We ran vdW-DF-cx on Zr₂P₂O (space group #12) (remark: doubtful: the result may owe much to the strain of another method's geometry) and found that its density of states within about 0.2 eV of the Fermi energy is 0.179 states/eV per atom.
When L12 Mn3Pt (space group Pm-3m) (+1.2% uniaxial strain along [110]) is calculated with mBEEF, the magnetic moment is 3.2 μ_B/atom.
We ran DD-RSH-CAM on Mg2CdZnTe4 (space group Cm) (-0.75% uniaxial strain along [010]) and found that its calculated energy band gap is 2.7 eV.
We ran MS2 on MnOsAl (space group #129) and found that its density of states within about 0.2 eV of the Fermi energy is 0.754 states/eV per atom.
We ran PBEsol on Zn₄S₂SeTe (space group #38) and found that its hole effective mass (harmonic mean over directions) is 0.264 m0, its polycrystalline shear modulus in the Voigt-Reuss-Hill approximation is 29.44 GPa, its isotropic Young's modulus in the Voigt–Reuss–Hill (VRH) scheme is 76.85 GPa, its Voigt-Reuss-Hill Poisson ratio ν_VRH is 0.305 and its polycrystalline longitudinal elastic wave velocity vl is 4.578 km s⁻¹.
We ran HSE06 on PbCdSn2Te4 (space group P2/m) (-2.4% uniaxial strain along [001], other dimensions held) and found that its calculated energy band gap is 0.0 eV.
We ran HSE06 on NiAs-type ScTe (space group P63/mmc) (-1% biaxial strain in the (11-20) plane) and found that its cell volume per atom is 25 Å³ per atom.
We ran MACE-MPA-0 (machine-learned potential) on Cs₅CuO₂Te (space group #123) and found that its ΔEf is -1.1 eV per atom.
We ran rigid-ion Morse (force field) on BaMg₇O₈ (space group #187) (remark: doubtful: the cell and its end members may not have kept one structure) and found that its formation energy referenced to the P63/mmc phases of BaO and MgO is 226.4 meV/atom.
When cubic MnZrF₆ ((001)-plane biaxial strain: -1%) is calculated with HSE06 (remark: without LO-TO splitting), the highest phonon wavenumber at q = 0 (without LO–TO splitting) is 658 cm⁻¹.
We ran vdW-DF3-opt2 on Ca₂AsPS₆ (space group #146) ((0001)-plane biaxial strain: +1%) and found that its calculated Eg^dir is 2.193 eV.
We ran PBEsol on MgCd₃In₂Bi₂ (space group #69) (remark: doubtful: the cell and its end members may not have kept one structure) and found that its formation energy referenced to the P4/mmm phases of Mg₂InBi and Cd₂InBi is -7.155 meV/atom.